| compound | system | functional | remark | total ionization cross section at an incident electron energy of 8 eV [Å²] | total ionization cross section at an incident electron energy of 10 eV [Å²] | total ionization cross section at an incident electron energy of 12 eV [Å²] | total ionization cross section at an incident electron energy of 15 eV [Å²] | total ionization cross section at an incident electron energy of 20 eV [Å²] | total ionization cross section at an incident electron energy of 30 eV [Å²] |
|---|---|---|---|---|---|---|---|---|---|
| gaseous Rh(EtCp)(cod) | name: (1,5-cyclooctadiene)(ethylcyclopentadienyl)rhodium | binary-encounter-Bethe (BEB) theory on Hartree-Fock orbitals with an ωB97M-V threshold | not checked against measurements; Hartree-Fock's electronic state may differ from DFT's | 0.317 | 1.13 | 2.77 | 6.53 | 14.8 | 27.5 |
| gaseous Hf(OMe)3 | name: trimethoxohafnium | binary-encounter-Bethe (BEB) theory on Hartree-Fock orbitals with an ωB97M-V threshold | not checked against measurements; Hartree-Fock's electronic state may differ from DFT's | 0.466 | 0.930 | 1.34 | 2.93 | 6.15 | 11.3 |
| gaseous Fe(CO)3(CNMe) | name: tricarbonyl(methyl isocyanide)iron | binary-encounter-Bethe (BEB) theory on Hartree-Fock orbitals with an ωB97M-V threshold | not checked against measurements; Hartree-Fock's electronic state may differ from DFT's; a ground state's spin is unsure | 0.263 | 0.717 | 1.15 | 1.83 | 4.17 | 9.16 |
| gaseous SiH2(tBu) | name: (tert-butyl)dihydridosilicon | binary-encounter-Bethe (BEB) theory on Hartree-Fock orbitals with an ωB97M-V threshold | not checked against measurements | 0.0425 | 0.410 | 0.844 | 2.16 | 5.50 | 10.4 |